Simulation summary

PET-OMat-S (machine-learned potential) run on orthorhombic ordered Nb0.5Ta0.5Al3 [Cmmm], Ge at the Al position (Ge_Al) (site 2 of 3), sublattice concentration 1/24 finished: substitution energy = 0.57 eV
PBEsol run on tetragonal CoNiSi4 [P4/mmm], Mn at the Ni position (Mn_Ni), sublattice concentration 1/4 (remark: doubtful: it includes the strain energy of another functional's geometry) finished: substitution energy = 1.22 eV